Simulation summary

We ran TASK on a Si vacancy with added 3 H near the interface of pseudomorphic Si0.75Ge0.25 on Si(001) (3.4 angstroms inside the silicon from interface 1) (remark: one site in one model; one charge is only metastable; the same calculation in HSE06 missed its lab check) and found that its transition level above valence band of Si0.75Ge0.25 (+1/0) is -0.23 eV.

We ran HSE06 on Pt on Si's site near the interface of SiO2 on Si0.75Ge0.25(001) strained to Si (z = 3.4 Å into Si₀.₇₅Ge₀.₂₅, with z = 0 at interface 1) (remark: one site in one model) and found that its transition level above valence band of Si0.75Ge0.25 (0/-1) is 0.57 eV.